## cubic lanthanum dihydride
r2SCAN results
enthalpy of formation: -0.74 eV per atom
experiment: formation enthalpy -208 kJ/mol (298 K)

## TaVO5 [Cmcm]
HSE06 results
calculated band gap: 2.17 eV

## cadmium iodide (CdI2), 2D slab, biaxially strained in plane by -2%
WC results
calculated band gap: 2.32 eV

## MgIn3 [Pm-3m]
PET-OMat-S (machine-learned potential) results
remark: without LO-TO splitting
maximum zone-center phonon frequency (no LO-TO splitting): 151 1/cm

## Sc2TaNbN4 [P3m1], at 5 GPa
PBE results
lattice parameter a: 3.069 Å
c-axis lattice parameter: 21.12 Å
mass density: 8.096 g/cm³
⟨dNN⟩: 2.194 Å
shortest Nb nearest-neighbour distance: 2.134 Å
maximum distance from Nb to its first-shell neighbors: 2.260 Å

## RbCuTiN2 [#115]
HSE06 results
calculated Eg (direct): 2.262 eV

## Mn2SeTe [#21], -1% axial strain in the [001] direction
PBEsol results
maximum spin magnetic moment on a single atom: 3.858 μ_B
energy difference ΔE with respect to the unstrained lattice: 0.154 meV atom⁻¹
longitudinal stress in uniaxial tension (+) or compression (−): -0.188 GPa

## ZrNb4AlN6 [P3m1]
PET-OMat-S (machine-learned potential) results
minimum optical phonon frequency ω_min at the Γ point (imaginary modes negative): 79.59 1/cm